| formula | case | functional | remark | result |
|---|---|---|---|---|
| first transition structure for hydrolytic scission of the Si-O bond of Si(OH)2F-OSi(OH)3, a molecular model of SiO2, in water | 6 further explicit waters, in pure water, associative path; at this point: Si-O forms | ωB97M-V/SMD//B3LYP-D4 | - | Si-O Wiberg bond order (bond to the leaving group) 0.72; IAO charge on the central Si atom 1.96 e; leaving-oxygen IAO charge -1.02 e; forming-bond Si–O Wiberg index 0.23 |
| amorphous oxide of In and Ga in the atomic ratio 3:1 | O atom (bonded to 4 In; 3.80 Å from the defect) at interstitial H (charge -1; as a hydroxyl; nearest metals In at 2.6 Å, In at 2.6 Å, In at 2.7 Å, In at 2.7 Å and In at 3.1 Å) | LAK on r2SCAN geometries | such values missed their lab check; a learned potential made the glass; metals trap two of the electrons, and in HSE06 such forms are almost never as stable as charge +1; includes a lasting rearrangement of the glass | ¹⁷O C_Q -1.61 MHz |
| m-ZrO2(001) (bare, reconstructed) | recoil ejection of O from the surface, outermost surface O, 2-fold coordinated to Zr, kicked straight out along the normal, lateral cell area 1.07 nm², 0 K | r2SCAN molecular dynamics | not checked against measurements | E_th for recoil ejection 9.99 eV; threshold recoil energy as a multiple of the removal energy without relaxation 1.07 |
| InGaZnO4 in non-crystalline form | reaction In-O + HF → In-F + H-O of one molecule with one In-O bond, one site picked for a low TS, d(In–O) = 2.12 Å, CN(attacked In) = 6 O, CN(leaving O) = 1 Zn + 2 In, angles to the bond at O = 116°, 138° | r2SCAN+rVV10 | a learned potential made the glass | calculated E_LUMO − E_HOMO at Γ for the starting cell without the molecule 1.32 eV |